First-principles data

crystal & symmetry & functional & E$_f$ [eV per atom] \\
\hline
KBa$_2$Bi$_3$O$_9$ & P$\bar{3}$m1 & DFT-r2SCAN & -1.77 \\